compound; symmetry; theory; remark; result
Ga2GeTe; I-42d, tetragonal; r2SCAN; doubtful; "mean electronic relative permittivity 13.82; long-wavelength refractive index (mean over directions) 3.718"
SnAg2GeTe4; Fmm2, orthorhombic; PBEsol; -; lowest optical phonon at the zone centre (negative if imaginary) 25.51 cm⁻¹